Calculated properties

Within r²SCAN (our DFT code, unrelaxed), B substituting for Si in plane 5 (site 8, 4 Si neighbors) at the a-Ti0.50Si0.50/Si interface, wide sample 1 is found to have a ΔE_seg (bulk reference) of -0.649 eV and an electron Schottky barrier shift ΔφBn of 0.462 eV.

sample 2 of the Al-doped a-Ti0.62Si0.38/Si contact (dopant on Si site 6 of the film, coordination shell of 9 Ti) was studied in HSE06+SOC, where its ΔE_seg (bulk reference) equals -0.399 eV and its electron Schottky barrier shift ΔφBn equals 0.027 eV.

substitutional S on Si site 3 (1 Hf and 4 Si neighbors) in layer 1 of the a-Hf0.50Si0.50/Si interface (sample 4) was studied in HSE06+SOC, where its ΔE_seg (bulk reference) equals -1.78 eV and its electron Schottky barrier shift ΔφBn equals 0.081 eV.

P for Ge in plane 5 (site 3, with 2 Ge and 2 Si as neighbours) at a contact of amorphous Ti0.50(Si,Ge)0.50 on Si0.5Ge0.5, sample 22 was studied in HSE06+SOC, where its ΔE_seg (bulk reference) equals -0.437 eV and its electron Schottky barrier shift ΔφBn equals -0.886 eV.

Within PET-MAD (a learned potential, unrelaxed), the As-doped a-Ti0.50(Si,Ge)0.50/Si0.5Ge0.5 interface (sample 16, dopant on Si site 2 in layer 1, coordination 2 Ti + 2 Ge + 1 Si) is found to have a ΔE_seg (bulk reference) of -0.551 eV.

Within r²SCAN (VASP, relaxed), S_Ge at the a-Ti0.50(Si,Ge)0.50/Si0.5Ge0.5 interface (layer 1, site 4, neighbors: 1 Ti + 1 Ge + 2 Si, sample 15) is found to have a ΔE_seg (bulk reference) of -2.29 eV, an electron Schottky barrier shift ΔφBn of -0.534 eV and a V_doped − V_undoped of -5.41 Å3.

the In-for-Ge substitution on the amorphous side of the Ti0.50(Si,Ge)0.50/Si0.5Ge0.5 junction (sample 19, site 1, local environment: 1 Ti, 2 Ge, 2 Si) was studied in PET-MAD (a learned potential, unrelaxed), where its ΔE_seg (bulk reference) equals -0.323 eV.

selenium incorporated in the film on the Si site surrounded by 6 Ti and 2 Si atoms (site 5) in wide sample 4 of silicon contacted with amorphous Ti0.50Si0.50 was studied in r²SCAN (VASP, relaxed), where its ΔE_seg (bulk reference) equals -1.96 eV, its electron Schottky barrier shift ΔφBn equals 0.0195 eV and its V_doped − V_undoped equals 4.41 Å3.

Within PET-MAD (a learned potential, unrelaxed), Sn for Si in plane 1 (site 1, with 3 Ti, 2 Ge and 1 Si as neighbours) at a contact of amorphous Ti0.62(Si,Ge)0.38 on Si0.5Ge0.5, sample 3 is found to have a ΔE_seg (bulk reference) of -0.391 eV.

S_Si in the film at the a-Ti0.50Si0.50/Si interface (sample 14, site 8, neighbors: 9 Ti, 1 Si) was studied in r²SCAN (VASP, relaxed), where its ΔE_seg (bulk reference) equals -2.59 eV, its electron Schottky barrier shift ΔφBn equals 0.048 eV and its V_doped − V_undoped equals 2.23 Å3.

substitutional Ga on Si site 4 (1 Ti and 4 Si neighbors) in layer 2 of the a-Ti0.50Si0.50/Si interface (sample 19) was studied in r²SCAN (VASP, relaxed), where its ΔE_seg (bulk reference) equals -0.883 eV, its electron Schottky barrier shift ΔφBn equals 0.323 eV and its V_doped − V_undoped equals 1.06 Å3.

Se for Ge in the film (site 1, with 3 Ti and 3 Ge as neighbours) at a contact of amorphous Ti0.50(Si,Ge)0.50 on Si0.5Ge0.5, sample 2 was studied in r²SCAN (VASP, relaxed), where its ΔE_seg (bulk reference) equals -2.49 eV, its electron Schottky barrier shift ΔφBn equals 0.0331 eV and its V_doped − V_undoped equals 1.04 Å3.

Within PET-MAD (a learned potential, unrelaxed), substitutional B on Si site 1 (2 Pt and 2 Si neighbors) in layer 1 of the a-Pt0.50Si0.50/Si interface (sample 3) is found to have a ΔE_seg (bulk reference) of 0.33 eV.

Within r²SCAN (VASP, relaxed, force limit: 0.01), the P-on-Si defect in atomic layer 5 (site 1, next to 4 Si atoms) of the Si/amorphous Ti0.33Si0.67 junction, sample 1 is found to have a ΔE_seg (bulk reference) of -0.35 eV, an electron Schottky barrier shift ΔφBn of -0.994 eV and a V_doped − V_undoped of -0.646 Å3.

Al for Ge in plane 5 (site 3, with 1 Ge and 3 Si as neighbours) at a contact of amorphous Ti0.33(Si,Ge)0.67 on Si0.5Ge0.5, sample 4 was studied in HSE06 (VASP, unrelaxed), where its ΔE_seg (bulk reference) equals -0.454 eV and its electron Schottky barrier shift ΔφBn equals 1.14 eV.

the In-on-Si defect in atomic layer 3 (site 4, next to 4 Si atoms) of the Si/amorphous Ti0.62Si0.38 junction, sample 2 was studied in HSE06+SOC, where its ΔE_seg (bulk reference) equals -1.17 eV and its electron Schottky barrier shift ΔφBn equals 0.263 eV.